Computed values

Crystal  Space group  Functional  G-modulus [GPa]  E-modulus [GPa]  Poisson coefficient  Density [g/cc]  Modulus of hydrostatic compression [GPa]  Ranganathan–Ostoja-Starzewski anisotropy index
rhombohedral Au4BiCa3  R-3m  DFT (r2SCAN)  17.9  48.5  0.36  9.85  56.1  0.69